DFT results

formula; space group; method; result
Ca4Sn3Te7; I4/mmm; r²SCAN+rVV10; K0 44 GPa
(010)-oriented Co2GeSe surface; Pmc2_1; r²SCAN+rVV10; surface energy 1.29 J m-2